Simulation summary

According to r²SCAN, Ag1 Mg9 Si5 [I-4, #82] has a density of 2.47 g/cm³, an energy above competing phases of 50 meV/atom, a cohesive energy of 2.91 eV/atom and a states at Fermi level of 0.25 per eV per atom.
According to r²SCAN, Cr1 I1 S1 [P42/mmc, #131] has a density of 4.74 g/cm³, an energy above competing phases of 48 meV/atom and a cohesive energy of 3.39 eV/atom.
According to rev-vdW-DF2, SrI2 [Pnma] has a density of 4.49 g/cm³. Experimentally, SrI2 (Pbca) has a density of 4549 kg/m³, or 4.549 g/cm³ (298 K).
According to r2SCAN+rVV10, ScHf3Si4 [Pm] has a density of 8.45 g/cm³, an energy above competing phases of 14 meV/atom, a cohesive energy of 6.31 eV/atom and a states at Fermi level of 0.40 per eV per atom.
At the r²SCAN level, chalcopyrite copper gallium disulfide shows a density of 4.41 g/cm³, an energy above competing phases of -79 meV/atom and a cohesive energy of 3.87 eV/atom. In experiments on CuGaS2 (I-42d), the density is 4.35 g/cm³ (gallite, calculated from X-ray cell).
According to r²SCAN, Co2 Ge2 Th1 [P4/nmm, #129] has a density of 10.00 g/cm³, an energy above competing phases of 47 meV/atom, a cohesive energy of 5.15 eV/atom and a states at Fermi level of 0.67 per eV per atom.
At the r²SCAN level, KCN2H [Cm, #8] shows a density of 1.61 g/cm³, an energy above competing phases of 43 meV/atom and a cohesive energy of 4.43 eV/atom.
According to r2SCAN+rVV10, Br1 H1 Mn1 O1 [P63mc, #186] has a density of 4.37 g/cm³, an energy above competing phases of -4 meV/atom and a cohesive energy of 3.89 eV/atom.
According to r²SCAN, CsNaH2S2 [I4/m] has a density of 2.62 g/cm³, an energy above competing phases of 13 meV/atom and a cohesive energy of 2.92 eV/atom.
At the r²SCAN level, Ca1 H1 P1 Zn1 [P3m1, #156] shows a density of 3.61 g/cm³, an energy above competing phases of 28 meV/atom and a cohesive energy of 3.13 eV/atom.
According to r²SCAN, Li2 O6 Sb1 Ta1 [P2/c, #13] has a density of 6.25 g/cm³, an energy above competing phases of 17 meV/atom and a cohesive energy of 5.45 eV/atom.
According to r2SCAN+rVV10, lithium tetraiodoaluminate (LiAlI4) [Pc, #7] has a density of 3.92 g/cm³, an energy above competing phases of 8 meV/atom and a cohesive energy of 2.84 eV/atom.